Computed values

[PBEsol + Boltzmann transport] alpha-Al3Y (remark: the same calculation in r2SCAN missed its lab check): a-axis phonon-limited resistivity at 295 K = 24.1 micro-ohm cm, phonon-limited electrical resistivity along c at 295 K = 11.5 micro-ohm cm, direction-averaged phonon-limited resistivity at 295 K = 17.7 micro-ohm cm
[RPBE + Boltzmann transport with electron-phonon scattering] CsCl-type AgLa [Pm-3m] (remark: the same calculation in r2SCAN missed its lab check; the lattice has imaginary phonons at 295 K in one or more functionals; the phonons aren't converged): phonon contribution to the electrical resistivity at 295 K = 30.7 micro-ohm cm, λ_mfp at 295 K, from ρλ/ρe-ph = 3.97 nm
[PBEsol + Boltzmann transport] TiRe [Pm-3m] (remark: the same calculation in r2SCAN missed its lab check): phonon contribution to the electrical resistivity at 295 K = 5.33 micro-ohm cm, phonon contribution to the electrical resistivity at 373 K = 6.99 micro-ohm cm, phonon contribution to the electrical resistivity at 673 K = 13.4 micro-ohm cm
[r2SCAN + Boltzmann transport with electron-phonon scattering] A15 V3Ir [Pm-3n] (remark: this method missed its lab check): phonon contribution to the electrical resistivity at 295 K = 16.0 micro-ohm cm, λ_mfp at 295 K, from ρλ/ρe-ph = 8.64 nm